Mn4Zn3GaGe4 in Amm2 was studied in AM05, where its magnetic moment per atom equals 0.70 μB/atom.